Calculated properties

Calculations on the reaction RhCp(CO)2* → Rh(CO)2* + (Cp)* on Rh(211) precovered with 11.2 H per nm² (slab cell with a surface area of 1.78 nm²) with r²SCAN+rVV10//rev-vdW-DF2 (remark: the same calculation in rev-vdW-DF2 missed its lab check on clean surfaces' barriers; only an estimate, as no saddle converged; the slab's lower magnetic state isn't used; the clean surface's value is doubtful) yield an ETS(covered) − ETS(clean), both relative to the gas phase of 1.48 eV. Calculations on the (001) surface of monoclinic WO3, bare at first, then loaded with 5.5 HBr per nm² (1.08 nm² slab cell) with HSE06//r²SCAN+rVV10 yield a vacuum level shift relative to the unmodified surface, referenced to the electrostatic potential deep in the slab of -0.17 eV. Calculations on a free-standing (100) slab, 1.95 nm thick, of AlOs in #221 (13 atomic planes, top and bottom surfaces terminated by aluminum) with r2SCAN (remark: not checked against measurements) yield an energy per atom relative to the bulk crystal at 0 K (excess atoms referenced to Al metal) of 0.078 eV per atom and a nominal-area surface energy γ (0 K, excess atoms at the chemical potential of bulk Al metal) of 0.90 J/m2. Calculations on an O atom (neighbours In at 2.09 Å (which has 5 O), In at 2.16 Å (6 O), In at 2.21 Å (5 O); 2.58 Å from the defect) at interstitial H (charge -1; as H on metal; nearest metals In at 1.7 Å, In at 2.0 Å, In at 3.0 Å, In at 3.3 Å and In at 3.4 Å) in indium gallium oxide (amorphous, 3 In per 1 Ga) with HSE06 on r²SCAN geometries (remark: such values missed their lab check; a learned potential made the glass; usually not the lowest form at this charge) yield a nuclear quadrupole coupling constant C_Q of ¹⁷O of 4.68 MHz and an EFG asymmetry parameter η of 0.43. Calculations on the point defect Mn_Hf in zircon-type HfSiO4 (charge 0, spin 3/2, about C2v symmetry, nucleus: Mn with 6 O at 1.91 to 2.11 Å, part of the defect and with the most spin) with HSE06 (remark: transition-metal guests' couplings missed their lab check; the orbital term is left out, and may be large) yield a ⁵⁵Mn principal hyperfine coupling constant of smallest magnitude of -130 MHz, a ⁵⁵Mn principal hyperfine coupling constant of intermediate magnitude of -144 MHz, a largest-magnitude principal value of the ⁵⁵Mn hyperfine tensor of -149 MHz and a core-polarization (CP) term of the ⁵⁵Mn isotropic HFCC of -273 MHz. With HSE06, we obtain for Ge_Zr–Mg_Zr in m-ZrO2 (charge -1, spin 1/2, about C1 symmetry, nucleus: O with 1 Ge at 1.85 Å and 1 Zr at 2.16 Å, with the most spin) (remark: this charge is never the stable one) a site-projected net spin of p character (PAW sphere) of 0.501 electrons. With RPBE on r²SCAN geometries, we obtain for vacancy-assisted Ca migration in AlRu in #221 (substituting for Ru, as a complex with a vacant Ru site) (remark: not checked against measurements; an upper bound; activation energies built on it missed their lab check) a migration energy for three-dimensional diffusion of 2.10 eV and a maximum saddle-point energy of the dopant-moving jumps, with the lowest dopant–vacancy pair as zero of 0.78 eV. With r²SCAN+rVV10, we obtain for wurtzite AlN with In on 16.7% of the cation sites and Y on 16.7% of the cation sites (stress-free, one quasi-random Al32In8Y8N48 cell, lowest unconstrained path found for polarization reversal in 48 formula units) (remark: not checked against measurements) a polarization switching barrier of 67.1 meV per formula unit. With rev-vdW-DF2//r²SCAN+rVV10, we obtain for the reaction HCl(g) → HCl(surface, split or whole) on 0.8 HCl nm⁻² on initially bare hexagonal La2O3(0001) (1.20 nm² slab cell) (remark: not checked against measurements) a mean energy change of the reaction on going from zero to this coverage of -1.71 eV. With RPBE, we obtain for Au hopping along the coincidence-site interface of Cu(111) with Si-terminated cubic 3C-SiC(111) (13:9 surface unit cells, twist angle 13.9°, in-plane strain in SiC of -1.4% and -1.4%) (remark: the same calculation in r2SCAN missed its lab check; an idealized interface) an energy barrier for migration along [-101] of the pair formed by Au on a Cu site and a Cu vacancy of 0.75 eV and an energy barrier for migration along [1-21] of the pair formed by Au on a Cu site and a Cu vacancy of 0.75 eV. Calculations on the cleavage of the Zr–O bond by H3PO4 in water for the Zr(OH)F2-OZr(OH)3 cluster model of ZrO2 (explicit solvation by 3 further H2O, 1 mol dm⁻³ etchant, mechanism in which the metal first coordinates the new ligand) with ωB97M-V/SMD//B3LYP-D4 (remark: this method missed its lab check; the metal has fewer neighbors than in many solids, so may react far more easily than its film; the metal may hold too few waters; ωB97M-V's barriers on metals are below measured ones; forms with a further bridge, which can be much lower, were left out) yield a gas-phase electronic energy term in the Gibbs free energy barrier ΔG‡ at 25 °C of 97.7 kJ/mol, a continuum solvation component of the Gibbs free energy barrier at 25 °C of -48.8 kJ/mol, a zero-point correction to the Gibbs free energy barrier at 25 °C of -3.7 kJ/mol, a thermal enthalpy part of the Gibbs energy barrier at 25 °C of -2.7 kJ/mol and a −TΔS contribution to ΔG‡ at 25 °C of 6.3 kJ/mol. With r2SCAN, we obtain for As_Ge–Ga_Ge in tetragonal GeO2 (defect charge of 0) (remark: such values missed their lab check) an O 1s ΔBE (initial state, defective minus perfect crystal, 2-atom average at 1.2 Å from the defect center) of 0.08 eV, an average initial-state O 1s core-level shift (CLS, binding-energy scale) from pristine bulk for 2 atoms in the shell 2.4 Å from the defect center, lower in value of the shell's 2 environments of -0.40 eV, an initial-state O 1s core-level binding energy shift relative to the pristine crystal, averaged over 2 atoms at 2.4 Å from the defect center (higher value of 2 inequivalent site types at that distance) of 0.38 eV, an O 1s ΔBE (initial state, defective minus perfect crystal, 2-atom average at 3.1 Å from the defect center) of 0.53 eV, an O 1s ΔBE (initial state, defective minus perfect crystal, 2-atom average at 3.2 Å from the defect center) of -0.57 eV and an O 1s ΔBE (initial state, defective minus perfect crystal, 2-atom average at 3.6 Å from the defect center) of 0.01 eV. Calculations on an O atom (neighbours Ga at 1.89 Å (which has 5 O), Zn at 2.12 Å (5 O), In at 2.24 Å (6 O), In at 2.33 Å (6 O)) in amorphous In-Ga-Zn oxide (In:Ga:Zn = 2:3:1) (defect-free, quenched sample 3, 1 eV broadening, energy scale calibrated to ZnO's measured peak) with r²SCAN with a full core hole (remark: not checked against measurements; a learned potential made the glass) yield an absolute height of the 1st of 2 peaks in the oxygen K-edge absorption spectrum of 1.07 Mb and an O K-edge absorption cross section at the 2nd of 2 peaks of 1.01 Mb. With r2SCAN, we obtain for a Ga atom (bonded to 6 O; 3.54 Å from the defect) at an O vacancy with one H 2.6 Å away (charge -1; as H on metal; the missing O was bonded to 1 In, 1 Ga and 1 Zn; the metals nearest to the vacant site are In at 1.5 Å, Ga at 1.6 Å, Ga at 2.6 Å, Ga at 3.5 Å and Ga at 3.6 Å) in InGaZnO4 in the amorphous state (remark: such values missed their lab check; a learned potential made the glass; the structure isn't a minimum in HSE06; metals trap two of the electrons, and in HSE06 such forms are almost never as stable as charge +1) a C_Q (e²qQ/h) of ⁷¹Ga of 6.8 MHz and an EFG asymmetry parameter η of 0.55. With r2SCAN, we obtain for a Ga atom (bonded to 4 O; 3.16 Å from the defect) at an O vacancy (charge 0; the missing O was bonded to 2 In, 1 Ga and 1 Zn; nearest metals Ga at 1.4 Å, In at 2.0 Å, In at 2.2 Å, Zn at 2.6 Å and Ga at 3.2 Å) in amorphous multicomponent oxide with In, Ga and Zn cations in a mole ratio of 3:1:1 (remark: not checked against measurements; a learned potential made the glass; it may ionize in a larger cell; with the core hole its sign may differ) a ΔEB(Ga 1s, initial state) with respect to the pristine-film Ga average of 0.14 eV and an initial-state contribution to the Ga 1s binding energy shift, referenced to the same atom with no defect present of -0.05 eV. Calculations on the Si-doped Σ3 (110) twist grain boundary of bcc W (substitutional (W replaced), solute loading 2.35 atoms per nm²) with PBEsol + Landauer transport (remark: the same calculation in r2SCAN missed its lab check on pure metals' clean boundaries; the functionals differ widely on the added resistance; may not be converged) yield a ΔRA relative to the clean boundary of 0.17 fΩ m², a Sharvin-corrected specific resistance of 1.51 fΩ m², a mean reflection coefficient for electrons of 57.3 % and an area-normalised Landauer conductance, G/A of 0.3783 ×10¹⁵ S/m². Calculations on the point defect N_B in BN in #216 (charge state +1, total spin 1/2, approximate point group C3v) with PBEsol on HSE06 geometries yield a N↑ − N↓ summed over all B atoms of 0.07 electrons and a N↑ − N↓ summed over all N atoms of 0.93 electrons. Calculations on V_Y–H_i in C-type Y2O3 (charge -1, spin 1/2, on the Y site with 6 O at a mean 2.28 Å, about C1 symmetry, nucleus: O with 3 Y at 2.19 to 2.21 Å and 1 H at 2.34 Å, 3.16 Å from the atom with the most spin) with PBEsol on HSE06 geometries (remark: this charge is never the stable one) yield a ¹⁷O Fermi contact term of -4.33 MHz, an electron–nuclear dipolar coupling constant T for ¹⁷O (A∥ = A_iso + 2T) of -9.84 MHz, an eQV_zz/h at the ¹⁷O nucleus of -1.21 MHz and a spin-up minus spin-down electron count in the atom's Voronoi cell of 0.066 electrons. With r2SCAN, we obtain for an O atom (neighbours Ga at 1.85 Å (which has 4 O), Ga at 1.88 Å (4 O), Ga at 1.89 Å (5 O); 3.83 Å from the defect) at an O vacancy (charge +2; the missing O was bonded to 1 In and 2 Ga; nearest metals Ga at 2.1 Å, In at 2.1 Å, Ga at 2.6 Å, Ga at 3.0 Å and In at 3.5 Å) in amorphous multicomponent oxide with In, Ga and Zn cations in a mole ratio of 1:4:1 (remark: such values missed their lab check; a learned potential made the glass) a nuclear quadrupole coupling constant C_Q of ¹⁷O of 6.20 MHz and an EFG asymmetry parameter η of 0.08. With binary-encounter-Bethe (BEB) theory on G0W0 levels//ωB97X-D3(BJ), we obtain for gaseous SiH2(NMe2)2 (name: bis(dimethylamino)silane) (remark: not checked against measurements) a total ionization cross section at an incident electron energy of 70 eV of 21.2 Å², a total ionization cross section at an incident electron energy of 100 eV of 20.5 Å², a total ionization cross section at an incident electron energy of 200 eV of 16.0 Å², a total ionization cross section at an incident electron energy of 500 eV of 9.30 Å² and a total ionization cross section at an incident electron energy of 1000 eV of 5.61 Å². With RPBE//rev-vdW-DF2, we obtain for the reaction Ru(CH2CHCH2)2(cod)* → Ru(CH2CHCH2)(CH2CHCH)(cod)* + H* on Ru(0001) precovered with 7.5 NH per nm² (1.59 nm² cell, cod: 1,5-cyclooctadiene) (remark: the layer has a lower arrangement that the search missed; any barrier to entering the layer is left out) a transition-state energy relative to the gas-phase reactant of 1.65 eV. With HSE06, we obtain for Hf_Si–O_N in beta-Si3N4 (charge 0, spin 1/2, on the N site with 3 Si at a mean 1.73 Å, about Cs symmetry, nucleus: O with 2 Si at 1.70 Å and 1 Hf at 2.08 Å, part of the defect, 2.08 Å from the atom with the most spin) (remark: this charge is never the stable one) a ¹⁷O Fermi contact term of 3.02 MHz, an electron–nuclear dipolar coupling constant T for ¹⁷O (A∥ = A_iso + 2T) of -2.19 MHz, an eQV_zz/h at the ¹⁷O nucleus of -5.07 MHz, an EFG asymmetry parameter η of 0.54, a spin-up minus spin-down electron count in the atom's Voronoi cell of 0.033 electrons and a site-projected net spin of p character (PAW sphere) of 0.002 electrons. With RPBE//r²SCAN+rVV10, we obtain for the reaction O-VCl3* + H2O + H2O → O-VCl2(OH)* + HCl + H2O (co-reactant's ligand exchange; following O-H* + VCl4 → O-VCl3* + HCl; the grafted V is bonded to one O and one OH of the surface) on α-cristobalite SiO2(101) surface with a single-silanol density of 4.9 nm⁻² (in-plane supercell area 1.63 nm²) (remark: not checked against measurements) an E_ads of both co-adsorbed molecules before reaction (negative if bound) of -0.92 eV, an energy change on going from the separated reactants to the separated products of -0.05 eV, an energy change from separated reactants to products still adsorbed on the surface of -0.15 eV and a desorption energy E_des of both volatile products of 0.10 eV. Calculations on an adsorbed ruthenium cluster of 2 atoms on clean GaN(10-10) (lowest-energy isomer identified, without surface reaction) with r²SCAN+rVV10 (remark: this method missed its lab check; the intact adatom is only metastable) yield an Eb/n relative to isolated adatoms (positive = attractive) of 1.10 eV and an energy to remove one atom from the cluster as an isolated adatom of 2.19 eV. Calculations on W_Hf–V_Hf in ordered Hf0.5Zr0.5O2 in #7 (polar orthorhombic phase, Hf and Zr in alternate (001) planes, charge -1, spin 1/2, about C1 symmetry, nucleus: W with 7 O at 1.74 to 2.30 Å, part of the defect, 3.67 Å from the atom with the most spin) with HSE06 (remark: transition-metal guests' couplings missed their lab check; this charge is never the stable one; the isotropic part lacks core polarization; in a test radical the isotropic part was over 25% off the all-electron value) yield an anisotropic ¹⁸³W hyperfine coupling constant b (A∥ = a + 2b) of -0.05 MHz. With RPBE//rev-vdW-DF2, we obtain for the reaction Ir(cod)(Cp)* → Ir(cod)* + (Cp)* on Ir(111) precovered with 5.6 NH per nm² (1.61 nm² cell, cod: 1,5-cyclooctadiene) (remark: the layer has a lower arrangement that the search missed; the search may have missed a lower arrangement of the layer; the saddle is mainly another motion than the bond's breaking) a transition-state energy relative to the gas-phase reactant of 2.84 eV. With r2SCAN, we obtain for O-site vacancy in 5:1 In:Hf amorphous oxide (cation atomic ratio) (remark: a learned potential made the glass; not checked against measurements) a σ_sites of the minimum single-hop vacancy hopping barrier, q = +2 of 0.28 eV. With r2SCAN, we obtain for Cu_Zn–S_O in wurtzite ZnO (charge +2, C1 symmetry, atom: the defect's S, with 1 O, 1 Cu and 2 Zn as neighbours) a single-atom spring constant k_max along the stiffest direction with all other atoms clamped of 21.2 eV/Å², an on-site IFC (intermediate axis, other atoms fixed) of 15.5 eV/Å² and an on-site force constant along the softest direction (all other atoms fixed) of 10.5 eV/Å². With HSE06 on r²SCAN geometries, we obtain for an In atom (with a share of the trapped electrons; neighbours O at 2.11, 2.13, 2.15, 2.56 and 2.64 Å; nearest metal Ga at 2.71 Å; 1.66 Å from the defect) at an O vacancy (charge 0; the missing O was bonded to 1 In and 2 Ga; nearest metals Ga at 1.6 Å, In at 1.7 Å, Ga at 1.9 Å, Ga at 3.0 Å and Ga at 3.4 Å) in indium gallium oxide (amorphous, 1 In per 2 Ga) (remark: such values missed their lab check, which had only other elements; a learned potential made the glass) a ¹¹⁵In nuclear quadrupole coupling constant (C_Q) of 225 MHz and an EFG asymmetry parameter η of 0.79. With PBEsol on r²SCAN+rVV10 geometries, we obtain for a wurtzite-type Al0.75Y0.25N(0001) capacitor with Hf-terminated HfN(111) electrodes at zero bias (ferroelectric: 8 cation layers, single domain, ordering: zigzag minority-cation chains, electrodes: rock-salt HfN strained to the ferroelectric, interfaces: abrupt) (remark: the same calculation in HSE06 missed its lab check) a φBn at the interface where P points from the electrode into the film of 0.36 eV, an n-type Schottky barrier with polarisation pointing towards the interface of 0.83 eV, a p-type SBH (polarization away from the interface) of 2.38 eV and a hole barrier Φh at the interface with positive bound polarization charge of 1.91 eV. Calculations on a Pca2_1 HfO2 (101) slab in vacuum (8 cation layers) (c as polar axis, peroxo groups on both surfaces from 3 additional O per 36 Å² on each) with one-shot HSE06 on r²SCAN+rVV10 orbitals and geometries (remark: not checked against measurements; the k-mesh can miss a band edge) yield an ionisation energy EI on the P+ side of 6.09 eV, an electron affinity of the negative polar surface of 4.98 eV and a theoretical band gap Eg (counting any surface states) of 3.29 eV. Calculations on Ca on Al's site next to Hf on Al's site in α-Al2O3 in R-3c (charge +2, spin 1, about C1 symmetry, nucleus: O with 4 Al at 1.88 to 2.16 Å and 1 O at 2.13 Å, 7.15 Å from the atom with the most spin) with PBEsol on HSE06 geometries yield a ¹⁷O Fermi contact term of -17.4 MHz, an electron–nuclear dipolar coupling constant T for ¹⁷O (A∥ = A_iso + 2T) of -31.2 MHz, an eQV_zz/h at the ¹⁷O nucleus of -5.97 MHz and a spin-up minus spin-down electron count in the atom's Voronoi cell of 0.388 electrons.